In₃Te₄ [P4̄3m, No. 215], indium-site cadmium, substitution level 1/12 by N12 => DOS near E_F (about ±0.4 eV) 0.418 states/eV per atom
V3Cr4 [R-3], Sn substituting for V, 1 in 12 by r2SCAN meta-GGA => DOS near E_F (about ±0.4 eV) 0.886 states/eV per atom
La₂Pd₂PAsO₂ [P4mm, No. 99], neutral lanthanum vacancy (site 1 of 2), 32-atom supercell by r2SCAN meta-GGA => DOS near E_F (about ±0.4 eV) 0.320 states/eV per atom
Pt₂Al [Fm3̄m, No. 225], platinum-site palladium, substitution level 1/16 by DFT (PBEsol) => DOS near E_F (about ±0.4 eV) 0.293 states/eV per atom